Calculated properties

Q: What does DFT (PBEsol) give for the Co-Mg compound Co2Mg11 (I-43m, cubic) (remark: doubtful)?
A: The density of states N(E) averaged over approximately EF ± 0.4 eV is 0.544 states/eV per atom.

Q: What does PBE+D4 give for monoclinic NaOH (biaxially strained by +1% in the (001) plane)?
A: The theoretical minimum direct energy gap is 3.106 eV.

Q: What does r2SCAN meta-GGA give for the ruthenium silicide Ru2Si (P-62m, hexagonal) (under 5 GPa pressure)?
A: The density of states N(E) averaged over approximately EF ± 0.2 eV is 0.646 states/eV per atom.

Task: estimate the optB88-vdW result for gamma-GaSe (R3m) (+2% biaxial strain in the (0001) plane, other dimensions held).
Answer: energy relative to the unstrained structure 7.050 meV atom⁻¹ and mean in-plane normal stress in the tension-positive convention 2.012 GPa